First-principles data

At the HSE06-D3(BJ)//r²SCAN+rVV10 with a ωB97M-V cluster correction level, the etch step H(g) → H (on its neighbour Si), with the surface's Ge-Si parted (the first reaction of H• near the Ge-Si back bond of (*Si)2(*SiF)GeF) on Si$_{0.5}$Ge$_{0.5}$(100)(2×1) with one F per dimer atom (near the site: one Si atom starts bonded to Si at 2.35, Ge at 2.39, Ge at 2.40, Ge at 2.40 Å, 1.22 nm² cell) (remark: not checked against measurements; one random arrangement of the alloy) shows a reaction energy (from the separated reactants to the product) of -1.17 eV.

At the RPBE//r²SCAN+rVV10 level, the reaction Mo(CO)6 → Mo(CO)5* + CO* (dissociative adsorption) on adsorbate-free Ir(111) (1.02 nm² cell) (remark: not checked against measurements) shows a reaction energy (from the separated reactants to the product, at the best site found) of -1.12 eV.

According to r²SCAN+rVV10//rev-vdW-DF2, the reaction Ru(chd)(CO)3* → Ru(cyclo[CH2CHCHCHCHCH])(CO)3* + H* on Ru(10-11) (chd: 1,3-cyclohexadiene) (remark: this method puts whole depositions too far uphill; an adsorbate's ring lies on the surface, and has nearly left its metal) has a reaction energy (each species adsorbed separately) of -0.91 eV.

At the rev-vdW-DF2 level, the reaction SiI2OCH3* → CH3O* + SiI2* on Si-terminated ZrSi2(021) (axes c < a < b) (remark: not checked against measurements) shows a reaction energy (each species adsorbed separately) of -0.38 eV.

According to r²SCAN+rVV10//rev-vdW-DF2, the reaction Hf(N(CH3)2)(NH2)(Cp)* → Hf(N(CH3)2)Cp(NH)* + H* on Hf/N-terminated HfN(100) (remark: this method puts whole depositions too far uphill) has a reaction energy (each species adsorbed separately) of -0.74 eV.

According to RPBE//r²SCAN+rVV10, the reaction O-H* + O-Sn(NMe2)3* → (O)2Sn(NMe2)2* + HNMe2 (later ligand exchange; following O-H* + Sn(NMe2)4 → O-Sn(NMe2)3* + HNMe2; the grafted Sn is bonded to one O of the surface) on OH- and H-passivated Si(100)-2×1 with one of each per dimer, lined up on opposite sides of the dimer row (1.18 nm² cell) (remark: not checked against measurements; may be largely strain) has a reaction energy (to the separated products) of -0.37 eV, a reaction energy (to the adsorbed products, before desorption) of 0.00 eV and a desorption energy of the gaseous product of -0.37 eV.

According to optB88-vdW//rev-vdW-DF2, the reaction NH* → H* + N* on Rh(100) (remark: not checked against measurements) has a reaction energy (each species adsorbed separately) of 0.23 eV.

At the optB88-vdW//rev-vdW-DF2 level, SiH$_2$I$_2$* dissociating to SiHI$_2$* + H* on Co/Si-terminated CoSi(100) at 3.2 Me-amd/nm² (1.56 nm² cell, Me-amd: N,N'-dimethylacetamidinate) (remark: not checked against measurements; it may split as it lands; the layer rearranges into a lower form than its reference; the layer has a lower arrangement that the search missed) shows a reaction energy (each species adsorbed separately) of -0.81 eV.

At the r²SCAN+rVV10//rev-vdW-DF2 level, the reaction CN* → C* + N* on Pt(111) (remark: not checked against measurements) shows a reaction energy (each species adsorbed separately) of -0.35 eV.

According to HSE06-D3(BJ)//r²SCAN+rVV10, the reaction (O)2Zr(NEtMe)2* + H2O → (O)2Zr(NEtMe)(OH)* + HNEtMe (co-reactant's ligand exchange; following O-H* + Zr(NEtMe)4 → O-Zr(NEtMe)3* + HNEtMe and then O-H* + O-Zr(NEtMe)3* → (O)2Zr(NEtMe)2* + HNEtMe; the grafted Zr is bonded to four O of the surface) on hydroxylated ($\bar{1}$11) surface of monoclinic ZrO$_2$, bearing 4.5 bridging OH groups per square nanometre (1.33 nm² cell) (remark: not checked against measurements; the reference surface relaxed to a lower form) has a reaction energy (from the separated reactants to the separated products, at the best site found) of -0.39 eV.

At the RPBE//rev-vdW-DF2 level, the reaction SiH2SiH* → SiH2* + SiH* on Co/Si-terminated CoSi2(110) (remark: not checked against measurements) shows a reaction energy (each species adsorbed separately) of -0.01 eV.

At the RPBE//rev-vdW-DF2 level, the step CH$_3$CHCH$_2$N(CH$_3$)CH$_3$* → CH$_3$CHCH$_2$* + N(CH$_3$)$_2$* on the θ phase of CuAl$_2$, (101) facet, Al/Cu-terminated (remark: not checked against measurements) shows a reaction energy (each species adsorbed separately) of -0.25 eV.

According to rev-vdW-DF2//r²SCAN+rVV10, the reaction Cl* + H* → HCl(g) (recombinative desorption) at two bonded surface atoms (In-Cl and N-H) on otherwise bare InN(10$\bar{1}$0) (1.61 nm² cell) (remark: not checked against measurements) has a reaction energy (to the separated products) of 2.96 eV, a reaction energy (to the adsorbed products, before desorption) of 2.57 eV and a desorption energy of the gaseous product of 0.39 eV.

At the optB88-vdW//rev-vdW-DF2 level, the splitting of surface-bound Si$_3$H$_8$ into adsorbed SiH$_3$SiHSiH$_3$ and one hydrogen adatom on the silicon-terminated (10$\bar{1}$2) face of TaSi$_2$ precovered with 7.9 bromine atoms per square nanometer (1.53 nm² cell) (remark: not checked against measurements; the surface itself rearranges; an adsorbed state may be short-lived; it may split as it lands; the layer has a lower arrangement that the search missed; may include a further rebuilding of the surface) shows a reaction energy (each species adsorbed separately) of 0.69 eV.

At the RPBE//r²SCAN+rVV10 level, the reaction O-ZrI3* + H2O → O-ZrI2(OH)* + HI (co-reactant's ligand exchange; following O-H* + ZrI4 → O-ZrI3* + HI; the grafted Zr is bonded to one O and one OH of the surface) on SiO$_2$(101) (α-cristobalite, 4.9 single silanols/nm²) (1.63 nm² cell) (remark: not checked against measurements) shows a reaction energy (from the separated reactants to the separated products) of -0.07 eV, a reaction energy (from the separated reactants to the adsorbed products, before desorption) of -0.15 eV and a desorption energy of the gaseous product of 0.08 eV.

According to HSE06-D3(BJ)//r²SCAN+rVV10, the reaction N-SiCl3* + NH2 → N-SiCl2(NH2)* + Cl (ligand's substitution by a radical; following N-H* + SiCl4 → N-SiCl3* + HCl; the grafted Si is bonded to one NH of the surface) on β-Si$_3$N$_4$(0001) with mixed NH$_2$ (6.0 per nm²) and NH (6.0 per nm²) termination (1.50 nm² cell) (remark: not checked against measurements; its electronic state is in doubt) has a reaction energy (from the separated reactants to the adsorbed products, before desorption) of -0.72 eV and a desorption energy of the gaseous product of 0.81 eV.